Simulation summary

P1 Ta1 (I41md), free-standing 1.7 nm diameter [100] nanowire, 48 atoms per unit cell, composition Ta24P24 by PBEsol on rescaled r2SCAN geometries (remark: another spin state competes) → largest atomic moment, m_max 0.26 μ_B, lowest site magnetic moment (largest moment taken as positive) -0.09 μ_B, sum of local magnetic moments per 48-atom cell 0.45 μ_B
Co1 Si2 (Fm-3m), cleavage through a sheet of O on Si sites in the (111) plane, fluorite-type structure, 2.05 O per nm² (1 per 4 primitive surface cells), charge-neutral cell, cleaved between atomic planes 1.53 Å apart, Si-terminated on both sides by r²SCAN (remark: r2SCAN probably overstates the clean faces' magnetism) → maximum local magnetic moment at large rigid separation 0.33 μ_B